Calculated properties

Q: What does hybrid DFT (HSE06) give for tetragonal ordered YGa₀.₅Al₀.₅ in P4/mmm?
A: The DOS within ~0.2 eV of E_F is 0.262 states/eV per atom and the Fermi velocity averaged over the Fermi surface is 6.986 10⁵ m/s.

Task: estimate the DFT (r2SCAN) result for rhombohedral Sc₂Au₂Cd₃ in R-3m (-3.6% biaxial strain in the (0001) plane, other dimensions held).
Answer: average nearest-neighbor distance ⟨d_NN⟩ 2.740 Å, shortest center-to-vertex distance in the Cd coordination polyhedron 2.748 Å and d_max from Cd to its first coordination shell 3.124 Å

Task: estimate the DFT (r2SCAN) result for tetragonal Nb₂Mo₅ in I4/mmm (-1.6% uniaxial strain along [110]).
Answer: V/N 16.2 Å³/atom

Q: What does DFT-PBEsol give for orthorhombic PdGe₂ in Cmce (+1.5% uniaxial strain along [001])?
A: The V/N is 17.2 Å³/atom.

Q: What does Stillinger-Weber (force field) give for rhombohedral ordered Hg₀.₇₅Zn₀.₂₅Se₀.₅Te₀.₅ in R3m?
A: The V/N is 29.2 Å³/atom.

Q: What does HISS give for rhombohedral Ag₂F₃ in R-3c (started as R-3) (remark: doubtful: the run may have ended in a false, metastable or unconverged electronic or spin state)?
A: The calculated electronic band gap is 0.00 eV.

Q: What does HISS give for TaW3S4Se4 in Imm2 (-1.6% biaxial strain in the (010) plane)?
A: The calculated electronic band gap is 0.00 eV.

Task: estimate the PET-OMat-S (machine-learned potential) result for trigonal Nb₂MoSe₄Te₂ in P3m1 (remark: doubtful: it includes the strain energy of another functional's geometry).
Answer: ΔE_f -0.65 eV atom⁻¹

Q: What does PET-MAD-S 1.6 (machine-learned potential) give for cubic Zr₆InBi in Pm-3?
A: The B_0 is 92 GPa.

Task: estimate the MACE-MPA-0 (machine-learned potential) result for tetragonal La₃CuN₃ in P4/mmm.
Answer: elastic stiffness c44 39.53 GPa, ν (Hill average) 0.292, polycrystalline P-wave velocity 4.927 km/s, polycrystalline shear wave velocity 2.671 km/s and θ_D^el 339.2 K

Q: What does vdW-DF-cx give for orthorhombic HfPtO₄ in Cmmm (started as P2/m) (remark: doubtful: it includes the strain energy of another functional's geometry)?
A: The energy relative to the I41md phase is -23.48 meV per atom.

Task: estimate the DFT (r2SCAN) result for orthorhombic Sc₅SbTe₄ in Immm.
Answer: ΔE_f -1.27 eV atom⁻¹

Q: What does DFT (LDA) give for monoclinic Ti₄Mo₃ in Cm (at 10 GPa)?
A: The DOS within ~0.2 eV of E_F is 1.143 states/eV per atom.

Q: What does DFT (r2SCAN) give for monoclinic W₄Pd₅Pt₃ in C2?
A: The ΔE_f is -0.18 eV atom⁻¹.

Task: estimate the SOGGA result for orthorhombic perovskite CaVO₃.
Answer: net magnetic moment μ 0.06 Bohr magnetons per atom

Task: estimate the DFT-PBEsol result for In2Al3As4Bi in I-4m2.
Answer: V/N 26.6 Å³/atom

Task: estimate the OFR2 result for orthorhombic Ti₃C₂N in Immm.
Answer: ΔE_f -1.39 eV atom⁻¹

Task: estimate the mBJ result for monoclinic ordered BaSrSn₀.₅Ge₀.₅S₄ in Pm.
Answer: calculated electronic band gap 3.35 eV

Task: estimate the r2SCAN+SOC result for monoclinic AgCu₃Se₂ in C2/m.
Answer: DOS within ~0.4 eV of E_F 0.113 states/eV per atom

Q: What does PBEsol+DMFT give for Cd2InVAs4 in I-4 (+0.75% biaxial strain in the (001) plane)?
A: The largest long-lived d-shell local moment in the paramagnetic state is 0.108 μB, the largest instantaneous d-shell magnetic moment is 1.818 μB and the mass enhancement factor is 1.118.

Q: What does mBEEF give for Rb2MnFeC6N6 in Fm-3m?
A: The net magnetic moment μ is 0.31 Bohr magnetons per atom.

Task: estimate the DFT-PBEsol result for Ir2Rh3Ag in P3m1.
Answer: V/N 14.2 Å³/atom

As measured, unstrained SiC (3C, F-43m) has a smallest direct gap of 6.0 eV (298 K).
Task: estimate the DD-r2SCANH result for 21H-silicon carbide in P3m1 (+2% biaxial strain in the (0001) plane).
Answer: calculated smallest direct gap 4.027 eV

Q: What does DFT (r2SCAN) give for orthorhombic ScTi₂As in Cmcm (on the lattice of ScZr2As)?
A: The average nearest-neighbor distance ⟨d_NN⟩ is 2.761 Å and the avg. NN distance at the Ti site (10 neighbors) is 3.069 Å.